Calculated properties

SiH$_3$N(CH$_3$)$_2$ coadsorbed with a pre-existing Cp adlayer (1.9 per nm²) on Ni/Si-terminated NiSi(111), A = 1.54 nm² | rev-vdW-DF2 (remark: an adsorbed state may be short-lived) | smallest bond length between N of the adsorbate and Si of the surface 2.06 Å | carbon–nitrogen bond length in the adsorbate 1.50 Å | nitrogen–silicon bond length in the adsorbate 1.84 Å | largest Si-H bond length inside the adsorbate 1.50 Å